compound, case, functional, distance from Mo to Si (the 3 nearest Si among the neighbors of Mo and of its starting site) [Å], stretching force constant between Mo and Si (the 3 nearest Si among the neighbors of Mo and of its starting site) [eV/Å²], distance from Mo to C (the 3 nearest C among the neighbors of Mo and of its starting site) [Å], stretching force constant between Mo and C (the 3 nearest C among the neighbors of Mo and of its starting site) [eV/Å²], distance from Mo to Si (the 4th nearest Si among the neighbors of Mo and of its starting site) [Å], stretching force constant between Mo and Si (the 4th nearest Si among the neighbors of Mo and of its starting site) [eV/Å²]
3C-carborundum, "molybdenum dopant on a carbon site, defect charge +2, Mo relaxes away from the ideal site", r2SCAN, 2.26, 17.8, 2.36, 5.2, 2.70, 3.8